Calculations on La2NiHgO6 (space group R-3) with rSCAN yield a mh* (harmonic average over directions) of 1.124 m₀. With TM, we obtain for Hf2FeIr3 (space group Cmmm) a density of states within about 0.2 eV of the Fermi energy of 0.577 states/eV per atom, a spin polarization near the Fermi level of -36.61 % and a max. atomic spin moment ms of 2.560 μB. Calculations on C6H12N3OP (space group R3m) with PBEsol+D3(BJ) yield a calculated energy gap of 3.9 eV. With PBEsol, we obtain for NaFe2BiO6 (space group R3) (FM spin arrangement) an atomic volume of 10 Å^3/atom. Calculations on Si4Ge7C5 (space group Pm) with SOGGA (remark: doubtful: it includes the strain energy of another functional's geometry) yield a ΔEf of 0.5 eV atom⁻¹. With r²SCAN, we obtain for Hf5Ga2C3 (space group R-3m) an atomic volume of 15 Å^3/atom. Calculations on CaLi4As2 (space group C2/m) (at the lattice parameters of CaLi4P2) with PBEsol (remark: doubtful) yield an average electron effective mass of 0.38 m₀. With HSEsol, we obtain for TiIn7 (space group Fm-3m) a bulk modulus K of 64 GPa. With rVV10, we obtain for C8H10S4 (space group P21) an atomic volume of 11 Å^3/atom. With LDA (VWN), we obtain for NTe (space group Cmcm) (unrelaxed symmetry: Cmcm) a density of states within about 0.4 eV of the Fermi energy of 0.228 states/eV per atom. With PBEsol, we obtain for Rh2AuGe (space group Fm-3m) (at the lattice parameters of Rh2CuGe) an elastic modulus C44 of 37.15 GPa, a ν (Hill average) of 0.456, a speed of sound (longitudinal, polycrystalline) of 5.405 km/s, a polycrystalline shear wave velocity of 1.544 km/s and a ΘD (elastic) of 222.7 K. Calculations on quadruple perovskite SrCu3Sn4O12 with PBEsol yield a ν (Hill average) of 0.296, a speed of sound (longitudinal, polycrystalline) of 6.639 km/s, a polycrystalline shear wave velocity of 3.572 km/s and a ΘD (elastic) of 526.7 K.